| formula | space group | case | method | theoretical VBM–CBM gap [eV] |
|---|---|---|---|---|
| rhombohedral SrBi$_2$TiO$_6$ | R3 | - | BEEF-vdW | 2.87 |
| MgCu4P2 | R-3m | +1% uniaxial strain along [11-20] | DFT-r2SCAN | 0.00 |
| tetragonal Nb$_4$W$_5$ | I4/mmm | uniaxial [110] strain of +3.6% | PBEsol+DMFT | 0.00 |
| orthorhombic BaPbNCl | Pmm2 | pressure: 6 GPa | DFT-HSE06 | 0.00 |